First-principles data

gaseous BMe2(CH2SiMe3), name: dimethyl(trimethylsilylmethyl)borane
functional: PBE0-D3(BJ)//ωB97X-D3(BJ)
ionization energy without geometry relaxation: 9.56 eV
adiabatic ionization energy: 8.75 eV

gaseous CoCp(PMe3), name: (cyclopentadienyl)(trimethylphosphine)cobalt
functional: r2SCAN-D4//ωB97X-D3(BJ)
remark: not checked against measurements
ionization energy without geometry relaxation: 6.09 eV
adiabatic ionization energy: 5.95 eV